First-principles data

non-crystalline Si0.72H0.28 (2.260 g/cc) by r2SCAN+rVV10 (remark: a learned potential made the glass; this method failed its lab check; its conductivities tend to be low) -> diffuson thermal conductivity (Allen-Feldman) at 300 K 0.610 W/(m·K), heat diffusivity at 300 K 0.330 mm²/s
non-crystalline Zn0.57Sn0.43O1.43 by r2SCAN+rVV10 (remark: a learned potential made the glass; this method failed its lab check; its conductivities tend to be low) -> diffuson thermal conductivity (Allen-Feldman) at 300 K 0.816 W/(m·K), heat diffusivity at 300 K 0.309 mm²/s
non-crystalline Zr0.87Y0.13O1.935 by r2SCAN+rVV10 (remark: a learned potential made the glass; this method failed its lab check; its conductivities tend to be low) -> diffuson thermal conductivity (Allen-Feldman) at 300 K 1.07 W/(m·K), heat diffusivity at 300 K 0.416 mm²/s
non-crystalline Ge12Sb19Se31Te38 by r2SCAN+rVV10 (remark: a learned potential made the glass; this method failed its lab check; its conductivities tend to be low) -> diffuson thermal conductivity (Allen-Feldman) at 300 K 0.139 W/(m·K), heat diffusivity at 300 K 0.116 mm²/s